Calculated properties

[HSEsol] YTlS₂ (R3̄m): formation energy = -1.7 eV/atom
[r2SCAN] IrFeGeAs (P2₁/m): calculated band gap = 0.0 eV